Calculated properties

half-Heusler SnNiZr
functional: Boltzmann equation in r²SCAN
Wigner coherence term as a fraction of the total lattice thermal conductivity at 300 K (r2SCAN, Boltzmann transport): 0.68 %
lattice thermal conductivity anisotropy ratio κ_max/κ_min at 300 K (BTE, r2SCAN): 1.00
lattice thermal conductivity along the least conductive direction at 300 K (BTE, r2SCAN): 17.89 W/m-K
average relative linewidth ⟨Γ/ω⟩ at 300 K from the r2SCAN phonon Boltzmann equation: 0.53 %
average κL (r2SCAN, 300 K): 17.89 W/m-K
expt.: thermal conductivity = 9 W/(m K) (half-Heusler, MgAgAs type, 298 K)

Ba3TeO6 [I41/a]
functional: r²SCAN+rVV10
mass per unit volume: 6.48 g/cm^3
E_compound − E_competing phases: -142 meV atom⁻¹
E_coh per atom: 5.21 eV/atom

Cs2Ge2Te5 [C2/c], (1 1 -1) facet
functional: r²SCAN+rVV10
surface energy γ: 0.22 J/m2

AlInMgS4 [Imma]
functional: vdW-DF3-opt2
mass per unit volume: 3.43 g/cm^3
E_compound − E_competing phases: 35 meV atom⁻¹